First-principles data

Crystal  Symmetry  Case  Theory  Remark  A_dip(¹⁸¹Ta) (A∥ = A_iso + 2A_dip) [MHz]
polar orthorhombic HfO2  Pca21  Ta_{Hf}-Mg_{Hf} pair, charge -2, spin 1/2, about C1 symmetry, nucleus: Ta with 7 O at 1.94 to 2.40 Å, part of the defect and with the most spin  PBEsol on HSE06 geometries  transition-metal guests' couplings missed their lab check; the electron may be partly the host's own; the orbital term is left out, and may be large; the isotropic part lacks core polarization  -65.6